Calculated properties

With VASP (PBEsol, Makov-Payne), we obtain for HfO2:Sn with a 3-fold V_O beside the dopant (Δμ(O) = −2 eV) an energy depth of the first captured electron of 1.80 eV, a relaxation energy E_rel of the first electron of 1.35 eV, an optical trap depth of the first electron of 3.15 eV and an E_bind of 0.393 eV. With G0W0 with the Bethe-Salpeter equation (from r²SCAN), we obtain for Ba2OsH6 in Fm-3m a lowest G₀W₀-BSE excitation energy at Q = 0 of 2.80 eV and a calculated binding energy of the exciton associated with the optical gap of 0.96 eV. With r2SCAN, we obtain for Zn2AlAsO6 in #146 a theoretical density of 5.66 g/cm^3, an E_compound − E_competing phases of 37 meV/atom and a cohesive energy per atom of 4.62 eV/atom. With our DFT code (r²SCAN), we obtain for MoS2–WS2 alloy (30% WS2) doped with Nb to 10^20.7 cm⁻³, grown at 800 °C, anion share 0.75 and a hydrogen partial pressure of 10^−4 bar, with a post-growth anneal at 675 °C (remark: hydrogen from H2 or its compound with the anion, whichever gives it the lower chemical potential) a log10 of the hole concentration in cm⁻³ of 20.70, a log₁₀ of the solute saturation concentration in cm⁻³ of 20.65 and a supersaturation Δμ of 0.0355 eV.